First-principles data

With rev-vdW-DF2, we obtain for NbTa2Mo (space group Fm-3m, No. 225) (on the lattice of NbW2Mo) a near-Fermi-level density of states (DOS, window half-width ≈ 0.2 eV) of 1.015 states/eV per atom and an average band velocity magnitude at EF of 6.303 10⁵ m/s. With r²SCAN, we obtain for Mo3Cr (space group Immm, No. 71) (+2% biaxial strain in the (001) plane, other dimensions held) a near-Fermi-level density of states (DOS, window half-width ≈ 0.2 eV) of 0.631 states/eV per atom, an average band velocity magnitude at EF of 6.166 10⁵ m/s, a strain-induced change in total energy of 21.27 meV per atom and a mean in-plane stress σ∥ (positive = tensile) of 10.99 GPa. Calculations on Y2ZnIn3 (space group Cm, No. 8) with AM05 yield a near-Fermi-level density of states (DOS, window half-width ≈ 0.2 eV) of 0.535 states/eV per atom. Calculations on MnSeF (space group P3m1, No. 156) (+1.5% shear strain between [11-20] and [1-100]) with LDA yield a near-Fermi-level density of states (DOS, window half-width ≈ 0.2 eV) of 0.437 states/eV per atom, an average band velocity magnitude at EF of 2.649 10⁵ m/s, a spin polarisation in the vicinity of the Fermi level of 64.82 %, a largest single-site spin moment (m_max) of 3.823 μ_B, a strain-induced change in total energy of 0.288 meV per atom and a τ_shear of 0.376 GPa. Calculations on Cu5As (space group Cmmm, No. 65) with rMS-RPBEl yield a near-Fermi-level density of states (DOS, window half-width ≈ 0.2 eV) of 0.312 states/eV per atom. Calculations on Mo2TaSi3 (space group Amm2) with MS1 yield a near-Fermi-level density of states (DOS, window half-width ≈ 0.2 eV) of 0.476 states/eV per atom. Calculations on Ni4TiGe3 (space group Im-3m) with mBEEF yield a near-Fermi-level density of states (DOS, window half-width ≈ 0.2 eV) of 0.711 states/eV per atom. With HSE06, we obtain for B2 NiMn (+1.5% uniaxial strain along [001]) a near-Fermi-level density of states (DOS, window half-width ≈ 0.2 eV) of 0.133 states/eV per atom, a spin polarisation in the vicinity of the Fermi level of 100 %, a largest single-site spin moment (m_max) of 4.076 μ_B, a strain-induced change in total energy of 0.708 meV per atom and a uniaxial stress σ (positive in tension) of 1.716 GPa. Calculations on BaLaPd2Sb2 (space group P-3m1, No. 164) with r²SCAN yield a near-Fermi-level density of states (DOS, window half-width ≈ 0.2 eV) of 0.297 states/eV per atom, a VRH shear modulus G of 25.31 GPa, a Hill-averaged Young's modulus of 67.55 GPa, a C11 of 121.6 GPa, a C12 of 84.99 GPa and a C13 of 34.77 GPa. Calculations on Nb2CSi (space group P63/mmc) with LDA (VWN) yield a near-Fermi-level density of states (DOS, window half-width ≈ 0.2 eV) of 0.356 states/eV per atom. With GGA-PBEsol, we obtain for Mn4Pd4Ge (space group I4/mmm, No. 139) (on the lattice of Ag4Pd4Ge) a near-Fermi-level density of states (DOS, window half-width ≈ 0.2 eV) of 0.688 states/eV per atom, a spin polarisation in the vicinity of the Fermi level of -40.55 % and a largest single-site spin moment (m_max) of 3.861 μ_B. Calculations on Ir2CoAl4 (space group R-3m, No. 166) with GGA-PBEsol yield a near-Fermi-level density of states (DOS, window half-width ≈ 0.2 eV) of 0.539 states/eV per atom, a VRH shear modulus G of 75.58 GPa, a Hill-averaged Young's modulus of 199.3 GPa, a C11 of 305.5 GPa, a C12 of 133.6 GPa and a C13 of 124.1 GPa. With GGA-PBEsol, we obtain for SrCaCu2Ga2 (space group P-3m1, No. 164) a near-Fermi-level density of states (DOS, window half-width ≈ 0.2 eV) of 0.718 states/eV per atom. Calculations on WPt2Cu (space group P4/mmm) with LDA yield a near-Fermi-level density of states (DOS, window half-width ≈ 0.2 eV) of 0.445 states/eV per atom and an average band velocity magnitude at EF of 5.611 10⁵ m/s. With optPBE-vdW, we obtain for PrAuSi (space group P63mc, No. 186) a near-Fermi-level density of states (DOS, window half-width ≈ 0.2 eV) of 1.727 states/eV per atom, a spin polarisation in the vicinity of the Fermi level of 91.85 % and a largest single-site spin moment (m_max) of 2.014 μ_B. Calculations on ScNb2B6 (space group P6/mmm, No. 191) with r²SCAN yield a near-Fermi-level density of states (DOS, window half-width ≈ 0.2 eV) of 0.205 states/eV per atom. Calculations on Au2Cu3In (space group P-6m2) with GGA-PBEsol yield a near-Fermi-level density of states (DOS, window half-width ≈ 0.2 eV) of 0.283 states/eV per atom, an intraband plasma frequency ωp (isotropic average) of 7.059 eV, a ħω_p,ab of 7.006 eV, an intraband plasma frequency ωp (E ∥ c) of 7.163 eV, a product of resistivity and electron mean free path, averaged over directions of 10.35 10⁻¹⁶ Ω m² and an in-plane ρλ product of 10.06 10⁻¹⁶ Ω m². Calculations on SnSi4C (space group Imm2) with GGA-PBEsol yield a near-Fermi-level density of states (DOS, window half-width ≈ 0.2 eV) of 0.243 states/eV per atom. With r²SCAN+SOC, we obtain for SiGe4C (space group P3m1, No. 156) (+1.5% uniaxial strain along [1-100]) a near-Fermi-level density of states (DOS, window half-width ≈ 0.2 eV) of 0.071 states/eV per atom, a strain-induced change in total energy of 1.783 meV per atom and a uniaxial stress σ (positive in tension) of 2.077 GPa. Calculations on PtPd3 (space group P-6m2) (on the lattice of PtAu3) with GGA-PBEsol yield a near-Fermi-level density of states (DOS, window half-width ≈ 0.2 eV) of 2.477 states/eV per atom, an average band velocity magnitude at EF of 2.234 10⁵ m/s, an intraband plasma frequency ωp (isotropic average) of 5.548 eV, a ħω_p,ab of 5.986 eV, an intraband plasma frequency ωp (E ∥ c) of 4.548 eV and a product of resistivity and electron mean free path, averaged over directions of 4.961 10⁻¹⁶ Ω m². With GGA-PBEsol, we obtain for VTl2F4 (space group I4/mmm, No. 139) (+2.4% biaxial strain in the (001) plane) a near-Fermi-level density of states (DOS, window half-width ≈ 0.2 eV) of 0.464 states/eV per atom, a spin polarisation in the vicinity of the Fermi level of 78.56 %, a largest single-site spin moment (m_max) of 2.143 μ_B, a strain-induced change in total energy of 4.245 meV per atom and a mean in-plane stress σ∥ (positive = tensile) of 1.737 GPa. With LDA, we obtain for InAl4N3As2 (space group I-4m2, No. 119) a near-Fermi-level density of states (DOS, window half-width ≈ 0.2 eV) of 0.115 states/eV per atom, a VRH shear modulus G of 42.98 GPa, a Hill-averaged Young's modulus of 115.5 GPa, a C11 of 190.5 GPa, a C12 of 90.58 GPa and a C13 of 103.4 GPa. With GGA-PBEsol, we obtain for TiO (titanium monoxide) (space group P-62m, No. 189) a near-Fermi-level density of states (DOS, window half-width ≈ 0.2 eV) of 0.152 states/eV per atom, an intraband plasma frequency ωp (isotropic average) of 2.053 eV, a ħω_p,ab of 2.010 eV, an intraband plasma frequency ωp (E ∥ c) of 2.135 eV, a product of resistivity and electron mean free path, averaged over directions of 47.05 10⁻¹⁶ Ω m² and an in-plane ρλ product of 45.92 10⁻¹⁶ Ω m². With GGA-PBEsol, we obtain for ZnNiSb2 (space group P-3m1, No. 164) (on the lattice of AuNiSb2) a near-Fermi-level density of states (DOS, window half-width ≈ 0.2 eV) of 0.411 states/eV per atom, an average band velocity magnitude at EF of 6.379 10⁵ m/s, an intraband plasma frequency ωp (isotropic average) of 5.316 eV, a ħω_p,ab of 5.408 eV, an intraband plasma frequency ωp (E ∥ c) of 5.127 eV and a product of resistivity and electron mean free path, averaged over directions of 13.54 10⁻¹⁶ Ω m².